Computed values

formula, system, method, computed Eg [eV], experiment
kyanite (Al2SiO5), +1.5% uniaxial strain along [010], HSE06, 7.64, "unstrained Al2SiO5 (kyanite, P-1): band gap 9.4 eV (300 K, normal-incidence specular reflectance)"